Formula; Method; Remark; Result
single Rh atom on freestanding monolayer 1H-MoS₂ with one Mo and three adjacent S atoms removed from the upper face; rev-vdW-DF2 on r2SCAN+rVV10 geometries; "the same calculation in r2SCAN+rVV10 missed its lab check; the top is a crossing of two electronic states"; "energy relative to the free atom (at the transition state for passing through) -6.85 eV; energy relative to an adatom on the pristine sheet (at the transition state for passing through) -3.56 eV"
isolated W atom on substrate-free 1H-MoSe₂ single layer with two side-by-side through-thickness Se divacancies; r2SCAN+rVV10; this method missed its lab check; "energy relative to the free atom (at the transition state for passing through) -5.60 eV; energy relative to bulk W (at the transition state for passing through) 2.75 eV; energy relative to an adatom on the pristine sheet (at the transition state for passing through) -4.02 eV"
one Au atom on a free-standing 1H-WS₂ sheet with an isolated W vacancy; RPBE on r2SCAN+rVV10 geometries; "the same calculation in r2SCAN+rVV10 missed its lab check; may not be converged"; "energy relative to the free atom (at the transition state for passing through) -1.79 eV; energy relative to an adatom on the pristine sheet (at the transition state for passing through) -1.54 eV"
single Cu atom on a pristine 2D GaS sheet, one monolayer thick and freestanding; rev-vdW-DF2 on r2SCAN+rVV10 geometries; "the same calculation in r2SCAN+rVV10 missed its lab check; may not be converged"; energy relative to the free atom (at the transition state for passing through) -0.27 eV
lone Ir atom on a substrate-free pristine hexagonal bilayer SiO₂ membrane; rev-vdW-DF2 on r2SCAN+rVV10 geometries; "the same calculation in r2SCAN+rVV10 missed its lab check; the top is a crossing of two electronic states"; energy relative to the free atom (at the transition state for passing through) 0.03 eV
single Hf atom on free-standing graphene with a six-atom vacancy (one ring removed) whose 6 edge atoms are each terminated by one H; RPBE on r2SCAN+rVV10 geometries; the same calculation in r2SCAN+rVV10 missed its lab check; "energy relative to the free atom (at the transition state for passing through) -0.73 eV; energy relative to an adatom on the pristine sheet (at the transition state for passing through) 0.15 eV"
single Ru atom on free-standing graphene with a six-atom vacancy (one ring removed) whose 6 edge atoms are each terminated by one H; r2SCAN+rVV10; "this method missed its lab check; a lower path may be missing; an electronic state is unsure"; "energy relative to the free atom (at the transition state for passing through) -0.80 eV; energy relative to bulk Ru (at the transition state for passing through) 5.87 eV; energy relative to an adatom on the pristine sheet (at the transition state for passing through) 0.63 eV"
single V atom on a pristine 2D GaSe sheet, one monolayer thick and freestanding; HSE06+rVV10 on r2SCAN+rVV10 geometries; "the same calculation in r2SCAN+rVV10 missed its lab check; the highest hop lies on one face, not in the crossing"; energy relative to the free atom (at the transition state for passing through) -0.89 eV
single titanium adatom on suspended monolayer MoSe₂ (1H polytype) without defects; rev-vdW-DF2 on r2SCAN+rVV10 geometries; the same calculation in r2SCAN+rVV10 missed its lab check; energy relative to the free atom (at the transition state for passing through) -1.66 eV
single Fe atom on free-standing graphene with a six-atom vacancy (one ring removed) whose 6 edge atoms are each terminated by one H; r2SCAN+rVV10; "this method missed its lab check; a lower path may be missing"; "energy relative to the free atom (at the transition state for passing through) 0.23 eV; energy relative to bulk Fe (at the transition state for passing through) 5.12 eV; energy relative to an adatom on the pristine sheet (at the transition state for passing through) 0.89 eV"
single Ir atom on free-standing graphene with a single C vacancy (biaxial tension, 2%); HSE06+rVV10 on r2SCAN+rVV10 geometries; "the same calculation in r2SCAN+rVV10 missed its lab check; the saddle is unconfirmed"; "energy relative to the free atom (at the transition state for passing through) -7.38 eV; energy relative to an adatom on the pristine sheet (at the transition state for passing through) -6.03 eV"
one Ni atom on free-standing pristine monolayer 1T-PtS2; rev-vdW-DF2 on r2SCAN+rVV10 geometries; "the same calculation in r2SCAN+rVV10 missed its lab check; may not be converged"; energy relative to the free atom (at the transition state for passing through) -0.78 eV
one Na atom on free-standing monolayer 1T-HfS2 with one S vacancy in the upper face; r2SCAN+rVV10; this method missed its lab check; "energy relative to the free atom (at the transition state for passing through) 1.36 eV; energy relative to bulk Na (at the transition state for passing through) 2.50 eV; energy relative to an adatom on the pristine sheet (at the transition state for passing through) 3.76 eV"
single Mo atom on free-standing graphene with a six-atom vacancy (one ring removed) whose 6 edge atoms are each terminated by one F; RPBE on r2SCAN+rVV10 geometries; "the same calculation in r2SCAN+rVV10 missed its lab check; the highest hop lies on one face, not in the crossing"; "energy relative to the free atom (at the transition state for passing through) 0.70 eV; energy relative to an adatom on the pristine sheet (at the transition state for passing through) 0.52 eV"
Sc/1T-PtSe₂ monolayer with one upper-face Se monovacancy (one Sc atom, no substrate); rev-vdW-DF2 on r2SCAN+rVV10 geometries; the same calculation in r2SCAN+rVV10 missed its lab check; "energy relative to the free atom (at the transition state for passing through) -4.88 eV; energy relative to an adatom on the pristine sheet (at the transition state for passing through) -0.65 eV"
one Sb atom on free-standing monolayer 1T-PtSe2 with one Pt vacancy; rev-vdW-DF2 on r2SCAN+rVV10 geometries; "the same calculation in r2SCAN+rVV10 missed its lab check; the highest hop lies on one face, not in the crossing"; "energy relative to the free atom (at the transition state for passing through) -1.26 eV; energy relative to an adatom on the pristine sheet (at the transition state for passing through) 0.00 eV"